Simulation summary

We ran r2SCAN+rVV10 on C15H14FNO2 (space group P-1) and found that its electrons per atom (filled shells, N 2p) is 3.4, its band centre from the valence band top (filled shells, N 2p) is -6.44 eV, its electrons per atom (filled shells, F 2p) is 5.3 and its band centre from the valence band top (filled shells, F 2p) is -6.21 eV.
When La3Pt6Ga2 (space group Im-3m) is calculated with r2SCAN, the electrons per atom (filled shells, Ga 4s) is 1.2, the band centre from the Fermi level (filled shells, Ga 4s) is -7.44 eV, the electrons per atom (filled shells, Ga 4p) is 2.2 and the band centre from the Fermi level (filled shells, Ga 4p) is -3.65 eV.
We ran r2SCAN+U on Mg2FeO2(BO3) (space group Pbam) and found that its electrons per atom (filled shells, Fe 3d) is 5.6, its band centre from the valence band top (filled shells, Fe 3d) is -5.99 eV, its electrons per atom (filled shells, B 2p) is 1.0, its band centre from the valence band top (filled shells, B 2p) is -5.34 eV, its electrons per atom (filled shells, O 2p) is 5.2 and its band centre from the valence band top (filled shells, O 2p) is -3.30 eV.
We ran r2SCAN on Cm6TeO12 (space group R-3) and found that its electrons per atom (filled shells, Te 5p) is 1.3, its band centre from the valence band top (filled shells, Te 5p) is -6.44 eV, its electrons per atom (filled shells, O 2p) is 4.9 and its band centre from the valence band top (filled shells, O 2p) is -3.24 eV.
We ran r2SCAN on ZrNbIn2 (space group P4/mmm) and found that its electrons per atom (filled shells, Zr 4d) is 3.1, its band centre from the Fermi level (filled shells, Zr 4d) is -1.84 eV, its electrons per atom (filled shells, Nb 4d) is 4.3, its band centre from the Fermi level (filled shells, Nb 4d) is -1.69 eV, its electrons per atom (filled shells, In 5s) is 1.0 and its band centre from the Fermi level (filled shells, In 5s) is -6.44 eV.
When Sr2CuGa3Al4 (space group P-4m2) is calculated with r2SCAN, the electrons per atom (filled shells, Cu 3d) is 9.7, the band centre from the Fermi level (filled shells, Cu 3d) is -3.18 eV, the electrons per atom (filled shells, Ga 4s) is 1.1, the band centre from the Fermi level (filled shells, Ga 4s) is -6.81 eV, the electrons per atom (filled shells, Ga 4p) is 2.6 and the band centre from the Fermi level (filled shells, Ga 4p) is -2.91 eV.
When Hf3Pd2CuZn3 (space group P-62m) is calculated with r2SCAN, the electrons per atom (filled shells, Hf 5d) is 3.2, the band centre from the Fermi level (filled shells, Hf 5d) is -2.44 eV, the electrons per atom (filled shells, Pd 4d) is 9.2, the band centre from the Fermi level (filled shells, Pd 4d) is -4.26 eV, the electrons per atom (filled shells, Cu 3d) is 9.7 and the band centre from the Fermi level (filled shells, Cu 3d) is -3.36 eV.
When LaNi2Cu (space group R-3m) is calculated with r2SCAN, the electrons per atom (filled shells, Cu 3d) is 9.7 and the band centre from the Fermi level (filled shells, Cu 3d) is -3.30 eV.